First-principles data

r2SCAN predicts that In9SnBi2 (P4/mmm) (-0.5% biaxial strain in the (001) plane) has a calculated band gap Eg of 0.00 eV.

PET-OMat-S (machine-learned potential) gives AlY4S3 (I4/mmm) an arithmetic mean of the Voigt and Reuss shear moduli of 43.47 GPa, a Young's modulus (Voigt–Reuss–Hill average) of 109.3 GPa, a C11 of 174.6 GPa, a C12 of 24.42 GPa, a C13 of 24.08 GPa and a C33 of 181.1 GPa.

PBEsol predicts that MoVB3 (Cmcm) has a density of states within about 0.4 eV of the Fermi energy of 0.382 states/eV per atom and a total-energy difference E − E(ordered C2/m) of 41.12 meV/atom.

r2SCAN gives Lu3O (R-3c) a cell volume per atom of 21.0 Å³/atom.

rev-vdW-DF2 predicts that ordered GeSe0.25S0.75 (P1) has a total-energy difference E − E(ordered Cm) of -0.540 meV/atom.

DD-RSH-CAM gives NbPbSrNaO6 (F-43m) a calculated smallest direct gap of 4.492 eV.

OFR2 predicts that Pt3Ge (I4/mcm) (under an applied pressure of 6 GPa) has a calculated band gap Eg of 0.00 eV.

r2SCAN gives InNbO4 (P2/c) an E_f of -2.56 eV/atom.

PET-OMat-S (machine-learned potential) gives Zn6MgTe7 (R3m) (biaxial ε∥ = +1.5%, (11-20) plane) an energy relative to the unstrained structure of 3.138 meV/atom and a mean in-plane stress σ∥ (positive = tensile) of 1.116 GPa.

PET-OMAD-S (machine-learned potential) gives Ca3Cu2Hg2P4 (P-3m1) an arithmetic mean of the Voigt and Reuss shear moduli of 28.76 GPa, a Young's modulus (Voigt–Reuss–Hill average) of 75.26 GPa, a C11 of 149.3 GPa, a C12 of 47.68 GPa, a C13 of 34.36 GPa and a C33 of 84.19 GPa.

r2SCAN gives Pb2Zr3HfAs2 (P-3m1) (ordered P-3m1 structure with 0% unlike-atom pairs) a cell volume per atom of 22.8 Å³/atom.

PET-OMAD-S (machine-learned potential) gives InLi2SrGe (I4mm) a lowest Γ-point phonon frequency excluding acoustic modes (imaginary reported as negative) of 84.28 cm-1.

MVS predicts that GaAlHf6N (F-43m) (constrained to the Hf6InGaN lattice) has a density of states within about 0.2 eV of the Fermi energy of 0.790 states/eV per atom.

M06-SX gives KAg3HfTe4 (P-43m) a me* of 0.42 m₀.

r²SCAN+rVV10 predicts that Zr3C (P6322) has a cell volume per atom of 19.0 Å³/atom.

SevenNet-l3i5 (machine-learned potential) predicts that AlSc5YN7 (R3m) has a lowest Γ-point phonon frequency excluding acoustic modes (imaginary reported as negative) of 78.60 cm-1.

HSE06 gives SrW2O6 (P-31m) (on the lattice of CaW2O6) a calculated band gap Eg of 0.00 eV.

PBEsol+DMFT predicts that Ti2YB2 (I4/mmm) (constrained to the LaTi2B2 lattice) has a largest long-lived d-shell local moment in the paramagnetic state of 0.216 Bohr magnetons, a maximum equal-time d-shell moment of 1.585 Bohr magnetons and a quasiparticle mass enhancement of 1.168.

HSE06 gives NiIrSi (P4/nmm) a calculated band gap Eg of 0.00 eV.

PET-OMat-S (machine-learned potential) predicts that Co3Ir3W2 (P-6m2) (biaxial ε∥ = -1.5%, (11-20) plane) has an energy relative to the unstrained structure of 11.55 meV/atom and a mean in-plane stress σ∥ (positive = tensile) of -9.361 GPa.

SCAN+rVV10 gives Sc2YS3 (P-3m1) a density of states within about 0.2 eV of the Fermi energy of 0.484 states/eV per atom.

PBEsol+DMFT gives Al3Fe2 (P-3m1) (remark: not the ground state) a largest long-lived d-shell local moment in the paramagnetic state of 0.815 Bohr magnetons, a maximum equal-time d-shell moment of 1.853 Bohr magnetons and a quasiparticle mass enhancement of 1.984.

PET-OMat-S (machine-learned potential) predicts that SrNa2SiSe4 (I-42m) has a cell volume per atom of 27.8 Å³/atom.

HSE06 predicts that AlGa4In3N8 (Pm) has a strong-absorption onset (α = 10 μm⁻¹) of 3.271 eV, a reflectivity R(λ = 589 nm) of 18.92 %, a 589 nm refractive index of 2.539, a k (589 nm) of 0.054, a 193 nm refractive index of 2.598 and a k (193 nm) of 1.067.